Crystal; Case; Functional; Remark; Quadrupole coupling C_Q of ¹¹⁵In [MHz]; Field-gradient asymmetry η
amorphous indium-zinc oxide (1:3 In:Zn); "In atom (bonded to 5 O; to 6 O without the defect; 2.66 Å from the defect) at an O vacancy (charge +2; the missing O was bonded to 2 In and 2 Zn; nearest metals In at 2.2 Å, Zn at 2.5 Å, Zn at 2.5 Å, In at 2.7 Å and In at 3.2 Å)"; DFT-r2SCAN; "such values missed their lab check, which had only other elements; a learned potential made the glass"; -228; 0.81